PBE+D4 gives a nanosheet of In₆TeSe₂S₃ in Cm (thickness of 2 layers) a theoretical minimum direct band gap of 1.121 eV. AM05 predicts that VMoS₄ in P3̄m1 has a density of states within about 0.4 eV of the Fermi energy of 0.385 states/eV per atom and a maximum spin magnetic moment on a single atom of 0.019 μB. rVV10 gives ordered MoSe₀.₅Te₁.₅ in P3m1 an a-axis lattice constant of 3.537 Å and a lattice parameter c of 27.89 Å. PBE predicts that the (110) face of Cd₃SSe₂ in Cmc2₁ (4.2 Å thin film) has an average distance from each atom to its closest neighbor of 2.549 Å, a distance between the top and bottom atomic planes of the slab of 3.619 Å and a minimum distance between any two atoms of 2.481 Å. PBEsol gives the (100) face of ZnNaP in P4/nmm (6.0 Å thin film) a surface energy γ of 0.66 J m⁻². PBEsol predicts that the (112̄0) face of AuPt in R3̄m (7.0 Å thin film) has a density of states within about 0.2 eV of the Fermi energy of 0.906 states/eV per atom. HSE06@PBE gives a sheet of MoSSe in Pm (2 layers) (remark: doubtful) an E_vac − E_CBM of 3.93 eV. LDA gives ordered Mg₀.₇₅Zn₀.₂₅O in Pmmm a theoretical largest spacing between adjacent energy levels near the Fermi level of 3.053 eV and a theoretical energy gap between occupied and unoccupied states of 3.053 eV. PBE gives a nanosheet of HfCdCl₆ in R3 (thickness of 3 layers) (remark: doubtful: the reference from which the result counts may be unsound) an E_vac − E_CBM of 4.37 eV. PBEsol predicts that ordered Al₁.₅Ga₀.₅O₃ in R3 has a highest Γ-point phonon frequency of the simulation cell of 716.3 cm-1. MACE-MPA-0 (machine-learned potential) predicts that the (010) face of CoMnP in Pnma (5.1 Å thin film) has a surface energy γ of 1.94 J m⁻². HSEsol predicts that the (112̄0) face of YCuOS in R3m (5.7 Å thin film) has an E_vac − E_VBM of 4.59 eV. PBEsol0 predicts that the neutral Mg_Mn defect in MnMg₃O₄ in C2/m (supercell of 32 atoms) has a theoretical largest spacing between adjacent energy levels near the Fermi level of 4.508 eV, a theoretical energy gap between occupied and unoccupied states of 4.508 eV, a total spin magnetic moment of the cell of 5 μB and a maximum spin magnetic moment on a single atom of 4.199 μB. PBEsol predicts that the (101̄0) face of BaNaP in P6̄2m (13.6 Å thin film) has a surface energy γ of 0.62 J m⁻². r2SCAN predicts that the Pb_Ti defect (site 2 of 2) in ordered Zr₀.₂Ti₀.₈N in C2/m (1 out of 12) has an a-axis lattice constant of 10.21 Å, a b of 3.102 Å, a lattice parameter c of 7.641 Å, an average distance from the impurity site to the 6 nearest atoms of 2.373 Å and a per-atom volume change ΔV/V0 of 4.750 %. PBE predicts that L11 NiCu in R-3m has an a-axis lattice constant of 2.515 Å, a lattice parameter c of 12.41 Å, a crystallographic density Dx of 8.956 g/cm³, an average distance from each atom to its closest neighbor of 2.515 Å and a minimum distance between any two atoms of 2.515 Å. PBEsol predicts that a (110) slab of ThSiO₄ (approximately 13 Å thick, with Se on the outermost O sites) has an average distance from each atom to its closest neighbor of 1.850 Å, a vertical distance between the top and bottom atoms of 13.50 Å and a first-neighbor distance from a substitutional site to the film's host atoms of 2.234 Å. TPSS predicts that the neutral Va_N defect (next to 1 Hf and 5 Zr) in ordered Hf₀.₂₅Zr₀.₇₅N in P1̄ (pure-element reservoirs, 32-atom supercell) (remark: doubtful: it includes the strain energy of another functional's geometry) has a formation enthalpy of 3.35 eV. PET-OMat-S (machine-learned potential) predicts that Ta2AsP in Imm2 has a lowest ω_opt(Γ) (< 0 if imaginary) of 127.4 cm-1. HSE06@PBE gives the (101̄0) face of hexagonal diamond Si in P6₃/mmc (film thickness: 9.9 Å, termination: H) a theoretical minimum direct band gap of 1.414 eV. Experimentally, bulk Si (Fd-3m) has a smallest direct gap of 3.38 eV (298 K, approximate, transition at zone centre, electromodulation reflectance). optB86b-vdW predicts that a nanosheet of WTiNaO₄ in P3m1 (thickness of 2 layers) has a total magnetic moment per atom of 0.09 μB per atom. HSEsol predicts that Y2ScInN4 in R-3m has a theoretical minimum direct band gap of 2.482 eV. r2SCAN predicts that the (112̄0) face of ordered Cd₀.₅Zn₀.₅Se in P3m1 (12.4 Å thin film) has an average distance from each atom to its closest neighbor of 2.476 Å, a distance between the top and bottom atomic planes of the slab of 11.10 Å and a minimum distance between any two atoms of 2.377 Å. HSE06@PBE predicts that the (010) face of LiNa₅C₆ in Imm2 (12.1 Å thin film) has an E_vac − E_VBM of 5.62 eV. r2SCAN predicts that the (001) face of monoclinic WZnO₄ (12.3 Å thin film) has a theoretical band gap of 3.09 eV. PBE predicts that half-Heusler NiTiSi has a K0 of 156 GPa. PBEsol predicts that the (010) face of Ni₂Pt₂Co in Imm2 (5.4 Å thin film) has a surface energy γ of 2.44 J m⁻². PBE predicts that a neutral W vacancy (site 2 of 2) in a sheet of W2MoS6 (27-atom cell) has a WF of 5.52 eV. PBE predicts that ZrB12 in Fm-3m (remark: doubtful: it includes the strain energy of another functional's geometry) has a formation energy of -0.22 eV atom⁻¹. PBEsol gives WMo2 in Fmmm a density of states within about 0.2 eV of the Fermi energy of 0.573 states/eV per atom. non-SCC DFTB+LJ (tight binding) predicts that a nanosheet of BN in Fmm2 (thickness of 3 layers) has a me* of 0.52 m₀. PBE0@PBE predicts that the (110) face of vacancy-ordered double perovskite PtCs₂Br₆ (15.0 Å thin film) has an E_vac − E_VBM of 7.62 eV.